First-principles data

1. NaBiS2 (sodium bismuth sulfide) (R-3m), [11-20] axis strained uniaxially by +3%: PET-MAD-S 1.6 (machine-learned potential) strain energy per atom 4.739 meV atom⁻¹, uniaxial stress (tension positive) 2.124 GPa